DFT results

Within SOGGA, LaRhAs (space group I41md) (-2.25% biaxial strain in the (001) plane, other dimensions held) is found to have a density of electronic states g(E) within roughly 0.2 eV on either side of the Fermi level of 0.529 states/eV per atom, an energy difference ΔE with respect to the unstrained lattice of 17.07 meV/atom and a half-trace of the in-plane stress tensor (compression negative) of -5.948 GPa.
Within WC, ordered Ti₀.₂₅Hf₀.₇₅ (space group P4/mmm, tetragonal) is found to have a density of electronic states g(E) within roughly 0.2 eV on either side of the Fermi level of 1.700 states/eV per atom and an average electron speed at the Fermi level of 3.094 10⁵ m/s.
TiAg₂ (space group P6/mmm, hexagonal) was studied in optB86b-vdW+SOC, where its density of electronic states g(E) within roughly 0.2 eV on either side of the Fermi level equals 0.881 states/eV per atom.
Within HSE06, Ag₅In (space group P6̄2m, hexagonal) is found to have a density of electronic states g(E) within roughly 0.2 eV on either side of the Fermi level of 0.225 states/eV per atom.
Within r²SCAN+rVV10, ZrTiSi2 (space group P21/m) is found to have a density of electronic states g(E) within roughly 0.2 eV on either side of the Fermi level of 0.277 states/eV per atom and a structural energy difference relative to the Pmn21 form of 17.48 meV/atom.
Within LDA, Pb3Si5 (space group R3m) is found to have a density of electronic states g(E) within roughly 0.2 eV on either side of the Fermi level of 0.055 states/eV per atom.
TaAgAl (space group Imma, orthorhombic) was studied in HSEsol, where its density of electronic states g(E) within roughly 0.2 eV on either side of the Fermi level equals 0.388 states/eV per atom.
Within r²SCAN, dititanium monoxide (space group P4₂/mnm, tetragonal) (in the Zr₂O lattice) is found to have a density of electronic states g(E) within roughly 0.2 eV on either side of the Fermi level of 0.893 states/eV per atom, a Drude ħω_p (rms average over x, y and z) of 3.043 eV, a ħω_p,ab of 2.946 eV, a c-axis Drude plasma frequency of 3.228 eV, an orientationally averaged ρλ figure of merit of 14.86 10⁻¹⁶ Ω m² and a (ρλ)_ab of 15.39 10⁻¹⁶ Ω m².
Within LDA (VWN), TaVNi₆ (space group Cmmm, orthorhombic) (+2% strain applied along the [100] axis) is found to have a density of electronic states g(E) within roughly 0.2 eV on either side of the Fermi level of 0.562 states/eV per atom.
PbCrF₆ (space group R3̄m, rhombohedral) was studied in SOGGA11 (remark: doubtful: it relaxed to a cell whose proportions differ from the given one's by over 8%), where its density of electronic states g(E) within roughly 0.2 eV on either side of the Fermi level equals 0.979 states/eV per atom, its spin polarisation near the Fermi level equals 100 % and its highest spin moment of any atom equals 1.947 Bohr magnetons.
La₂PtAgZn₄ (space group Amm2, orthorhombic) was studied in PBEsol, where its density of electronic states g(E) within roughly 0.2 eV on either side of the Fermi level equals 0.566 states/eV per atom, its G_Hill equals 29.34 GPa, its Hill-averaged Young's modulus equals 79.04 GPa, its Poisson's ratio from the Hill-averaged bulk and shear moduli equals 0.347, its vL (polycrystal) equals 3.736 km s⁻¹ and its transverse acoustic velocity vT in polycrystalline form equals 1.810 km s⁻¹.
Ge2Sn (space group Imm2) was studied in LAK, where its density of electronic states g(E) within roughly 0.2 eV on either side of the Fermi level equals 0.005 states/eV per atom.
HfZrIn (space group I4mm) was studied in HSE06, where its density of electronic states g(E) within roughly 0.2 eV on either side of the Fermi level equals 0.808 states/eV per atom and its average electron speed at the Fermi level equals 3.909 10⁵ m/s.
Zr₄V₂C₃ (space group P31m, trigonal) (in the Nb₄V₂C₃ lattice) was studied in HSE06, where its density of electronic states g(E) within roughly 0.2 eV on either side of the Fermi level equals 0.519 states/eV per atom.
Within r²SCAN, PbSi2CGe2 (space group P3m1) (+3% biaxial strain in the (11-20) plane, other dimensions held) is found to have a density of electronic states g(E) within roughly 0.2 eV on either side of the Fermi level of 0.062 states/eV per atom, an energy difference ΔE with respect to the unstrained lattice of 21.84 meV/atom and a half-trace of the in-plane stress tensor (compression negative) of 5.308 GPa.
Ti₂CuSn (space group P4/mmm, tetragonal) was studied in r²SCAN, where its density of electronic states g(E) within roughly 0.2 eV on either side of the Fermi level equals 0.939 states/eV per atom and its average electron speed at the Fermi level equals 3.110 10⁵ m/s.